Calculated properties

r2SCAN+rVV10 run on amorphous CaMgSi₂O₆ network, reaction Ca-O + HF → Ca-F + H-O of one molecule with one Ca-O bond, at one 2.36 Å bond picked as typical, with the attacked Ca bonded to 6 O, and the leaving O to 1 Si, 1 Mg and 1 Ca at angles of 104° and 129° to the bond, in the product (remark: a learned potential made the glass; other bonds change too; the attacked bond doesn't fully break) finished: distance of the departing oxygen atom from the attacked calcium atom = 2.71 Å, Ca–F distance (attacked atom to the molecule's F) = 2.25 Å, r(F_mol···H_transferred) = 3.20 Å, internuclear distance r from the migrating H to the leaving-group O = 1.01 Å